Simulation summary

| Crystal | Space group | System | Theory | Remark | Result |
|---|---|---|---|---|---|
| Mg₂AlGa₃O₈ | R3̄m | - | r2SCAN+D4 | - | average high-frequency dielectric constant 3.300; isotropically averaged refractive index n(λ → ∞) 1.817; optical birefringence (extraordinary minus ordinary) -0.027 |
| CsKTe | F4̄3m | - | PBEsol | - | average high-frequency dielectric constant 3.611; isotropically averaged refractive index n(λ → ∞) 1.900; optical birefringence (extraordinary minus ordinary) 0.000 |
| LiKSSe₄ | I4̄ | - | PBEsol | doubtful | average high-frequency dielectric constant 7.861; isotropically averaged refractive index n(λ → ∞) 2.804 |
| Ba₂GeSe₄ | P2₁/m | - | PBEsol | doubtful | average high-frequency dielectric constant 6.502; isotropically averaged refractive index n(λ → ∞) 2.550 |
| Zn₂SnSe₄ | I4̄ | P = 1.5 GPa | r2SCAN+D3(BJ)-ATM | - | average high-frequency dielectric constant 7.276; isotropically averaged refractive index n(λ → ∞) 2.697 |
| TlIn₄Br₅ | Immm | - | r²SCAN | - | average high-frequency dielectric constant 5.547; isotropically averaged refractive index n(λ → ∞) 2.355 |
| Zn₂Sn₃O₈ | C2/m | - | PBEsol | - | average high-frequency dielectric constant 4.427; isotropically averaged refractive index n(λ → ∞) 2.104 |
| Y2VAsO8 | I-4m2 | - | PBEsol | - | average high-frequency dielectric constant 3.970; isotropically averaged refractive index n(λ → ∞) 1.993; optical birefringence (extraordinary minus ordinary) 0.182 |
| Mg2Si2PAs3 | C2 | - | AM05 | doubtful | average high-frequency dielectric constant 9.726; isotropically averaged refractive index n(λ → ∞) 3.119 |
| SrCaCl₄ | P4/mmm | superlattice, 1/1 stacking | PBEsol | - | average high-frequency dielectric constant 3.118; isotropically averaged refractive index n(λ → ∞) 1.766; optical birefringence (extraordinary minus ordinary) 0.002 |
| LiCd₂AlSe₄ | I4̄ | P = 8 GPa | HLE16 | - | average high-frequency dielectric constant 4.671; isotropically averaged refractive index n(λ → ∞) 2.161; optical birefringence (extraordinary minus ordinary) -0.033 |
| Mg2Bi2S4IBr | Cm | - | PBEsol | - | average high-frequency dielectric constant 7.999; isotropically averaged refractive index n(λ → ∞) 2.828 |